## gas-phase dissociation MoO2H(iPr-amd) → MoO2(iPr-amd) + H, iPr-amd: N,N'-diisopropylacetamidinato
r2SCAN-D4//ωB97X-D3(BJ) results
remark: not checked against measurements
bond cleavage energy at 0 K: 2.47 eV

## gas-phase dissociation CoCp(CO)(SMe2) → Co(CO)(SMe2) + Cp
B2GP-PLYP-D3(BJ)//ωB97X-D3(BJ) results
remark: not checked against measurements; the double hybrid and the other functionals disagree; a ground state's spin is unsure; spin-contaminated; an electronic state is unsure
bond cleavage energy at 0 K: 4.71 eV

## gas-phase dissociation AsCl2(OiPr) → AsCl2 + OiPr
PBE0-D3(BJ)//ωB97X-D3(BJ) results
remark: not checked against measurements
bond cleavage energy at 0 K: 3.10 eV

## Nb(CF3)Cl4 → NbCl4 + CF3 (gas phase)
B2GP-PLYP-D3(BJ)//ωB97X-D3(BJ) results
remark: not checked against measurements
bond cleavage energy at 0 K: 1.54 eV